First-principles data

bare Mo(110) surface against a hydroxylated ZrO$_{2}$($\bar{1}$11) surface of the monoclinic phase, with 4.5 bridging OH per nm², initial uptake of MoCl5 after the inhibitor acetylacetone (enol) (100 Pa; a full layer wherever it stays), partial pressure of the precursor: 10 Pa by transition-state theory on optB88-vdW//r2SCAN+rVV10 (no better than guessing on published processes) (remark: r2SCAN+rVV10 missed its lab check on sticking probabilities; first steps on ideal surfaces, not a film's selectivity; the limits are for a further step that takes 1 s or no time; this approach missed its lab check on selectivity; uptake on Mo(110) is rough; uptake on ZrO2 may be too high) -> lower bound on log10 of the ratio of uptake rates, Mo(110) to ZrO$_{2}$, at 250 °C 4.8, lower bound on log10 of the ratio of uptake rates, Mo(110) to ZrO$_{2}$, at 400 °C 0.6, lower bound on log10 of the ratio of uptake rates, Mo(110) to ZrO$_{2}$, at 550 °C -2.0, upper bound on log10 of the uptake-rate ratio, Mo(110) to ZrO$_{2}$, at 250 °C 17.8, upper bound on log10 of the uptake-rate ratio, Mo(110) to ZrO$_{2}$, at 400 °C 13.1, upper bound on log10 of the uptake-rate ratio, Mo(110) to ZrO$_{2}$, at 550 °C 10.6